half-Heusler ZrNiGe, Sb_Ge defect, 1/8 substitution; r²SCAN+SOC; substitution energy: 0.4 eV
Ga2AlAsSb2 (space group Pm), Sn substituting for Ga (site 3 of 4), 1 in 8; LDA (remark: doubtful: it includes the strain energy of another functional's geometry); substitution energy: 0.8 eV
Zr5Pb3Se (space group P63/mcm, No. 193), S_Se defect, 1/4 substitution; PET-OMat-S (machine-learned potential); substitution energy: -0.8 eV
LaCrP2O8 (space group P-3, No. 147), Ge_P defect, 1/6 substitution; PBEsol; substitution energy: 3.9 eV
calcium orthostannate (Ca2SnO4) (space group Pbam, No. 55), Ir_Sn defect, 1/4 substitution; PBEsol; substitution energy: 3.5 eV
A15 trimolybdenum silicide (space group Pm-3n, No. 223), Sn_Si defect, 1/8 substitution; PET-MAD-S 1.6 (machine-learned potential); substitution energy: 1.6 eV
CaMn2I6 (space group P-31m, No. 162), Te_I defect, 1/18 substitution; r²SCAN+rVV10; substitution energy: 2.0 eV
Hf2Si (space group I4/mcm), Li substituting for Hf, 1 in 16; r2SCAN; substitution energy: 2.6 eV
V2Ir3Zn (space group P4/mmm, No. 123), Al_Zn defect, 1/4 substitution; PET-OMAD-S (machine-learned potential); substitution energy: -1.2 eV
B4PAsSb2 (space group Pmm2, No. 25), Se_As defect, 1/8 substitution; PET-OMAD-S+D3(BJ) (machine-learned potential); substitution energy: 0.8 eV
ScTaAl4 (space group F-43m, No. 216), Hf_Sc defect, 1/4 substitution; MACE-MPA-0 (machine-learned potential); substitution energy: 0.0 eV
InAl2BP4 (space group Pm), Sn substituting for P (site 4 of 4), 1 in 16; PBEsol; substitution energy: 0.7 eV